Simulation summary

| Compound | Space group | Case | Method | Density of states within about 0.2 eV of the Fermi level [states/eV per atom] | Mean Fermi velocity [10⁵ m/s] | Spin polarisation near the Fermi level [%] | Largest spin moment on one atom [μB] | experimental value |
|---|---|---|---|---|---|---|---|---|
| Heusler Co2MnGa | Fm-3m | +4.5% uniaxial strain along [111], other dimensions held | WC | 0.644 | 1.869 | 64.47 | 2.715 | unstrained Co2MnGa (L21, Fm-3m): ordered moment 3 μB (for Mn) |